{"compound": "Cs1 I1 O6 Ti1", "space_group": "P312", "method": "DSH", "computed band gap [eV]": 5.70}
{"compound": "Rh1 Se1 Y1", "space_group": "F-43m", "method": "HSE12", "computed smallest direct gap [eV]": 0.265}
{"compound": "B2 Co1 La1 Ru1", "space_group": "I-4m2", "method": "PET-OMat-S (machine-learned potential)", "energy of formation [eV per atom]": -0.47}
{"compound": "Co1 Fe1 Si2 Sr1", "space_group": "I-4m2", "system": "biaxial ε∥ = +2.25%, (001) plane", "method": "PET-OMat-S (machine-learned potential)", "volume [Å³ per atom]": 17.3}